Simulation summary

Co (0001) deposited on HfSi (210)
functional: r²SCAN+rVV10
spacing: 1.82 Å

Si0.125Ge0.84375Sn0.03125/ZnS0.1875Se0.8125 on GaAs(110)
functional: HSE06 + spin-orbit coupling
remark: this method failed a lab check: barrier for electrons
electron barrier from the first layer into the second: -0.028 eV

Au5Sn on CdSe(0001)
functional: r²SCAN
interface energy: 0.26 J/m²

amorphous Si0.5Y0.5O1.5N0.17 on GaN
functional: r²SCAN with hybrid band edges
remark: a learned potential made the glass; this method failed a lab check: barrier for electrons
electron barrier: 2.717 eV